Crystal	System	Functional	Remark	Result
bare Mo(110) surface	reaction Me* + H* → CH4 (ligand's removal by adsorbed hydrogen; following CH4 → Me* + H*), 1.12 nm² cell	rev-vdW-DF2//r2SCAN+rVV10	not checked against measurements	reaction energy (to the separated products) 0.92 eV; reaction energy (to the adsorbed products, before desorption) 0.81 eV; desorption energy of the gaseous product 0.11 eV
BH₃* → BH₂* + H* on acac-precovered Ru(0001) (2.5 acac/nm²)	1.59 nm² cell, acac: acetylacetonate	r2SCAN+rVV10//rev-vdW-DF2	not checked against measurements	reaction energy (each species adsorbed separately) 0.51 eV